Calculated properties

TiMo3N4 (P2/m), -0.8% biaxial strain parallel to (100)
functional: r²SCAN
longest N–neighbour distance in the first coordination sphere: 2.191 Å
(100) out-of-plane strain: 0.596 %

In3GaN4 (Pm), -1.5% biaxial strain parallel to (001)
functional: PBE
longest N–neighbour distance in the first coordination sphere: 2.226 Å
(001) out-of-plane strain: 1.212 %

GeSi5N8 (Pm), +1% biaxial strain parallel to (001)
functional: r²SCAN
longest N–neighbour distance in the first coordination sphere: 1.837 Å
(001) out-of-plane strain: -0.748 %

ZrTiN2O (Cm), at 10 GPa
functional: PBEsol
longest N–neighbour distance in the first coordination sphere: 2.268 Å
volume change: -3.835 %